Calculated properties

TaWN2 [P-6], on the lattice of TaNbN2
functional: DFT-PBEsol
mean distance to the nearest neighbour: 2.063 Å
mean distance from the W site to its first shell of neighbours: 2.123 Å

LiBiO3 (lithium bismuthate) [P2_1/c, #14]
functional: DFT-PBEsol
theoretical band gap: 0.63 eV
experiment: LiBiO3 (Pccn): optical gap = 1.8 eV (diffuse reflectance)

tetragonal BaFe2As2 [I4/mmm], +3% uniaxial strain along [110]
functional: DFT-PBE
remark: doubtful
theoretical band gap: 0.00 eV
experiment: unstrained BaFe2As2 (phase not stated): band gap = 0 eV (a metal, no gap)

Hg3Pb3Se8Zn2 [Cmm2, #35]
functional: DFT-r2SCAN
lowest optical phonon at the zone centre (negative if imaginary): -30.83 cm⁻¹

zinc-blende SiGe [F-43m]
functional: PET-OMat-S (machine-learned potential)
shear modulus (Hill average): 53.28 GPa
Young's modulus (Hill average): 128.3 GPa
elastic constant C11: 124.9 GPa
elastic constant C12: 46.11 GPa
elastic constant C44: 65.21 GPa

cubic diamond (carbon)
functional: DFT-HSE06
theoretical band gap: 5.35 eV
experiment: band gap = 5.4 eV (diamond, 298 K)

NbRu [P4/mmm, #123], P = 12 GPa
functional: PET-OMat-S (machine-learned potential)
lowest optical phonon at the zone centre (negative if imaginary): 171.1 cm⁻¹

pyrite-type CdSe2 [Pa-3, #205], biaxial ε∥ = +2%, (001) plane
functional: HSE06@PBE
theoretical smallest direct gap: 1.549 eV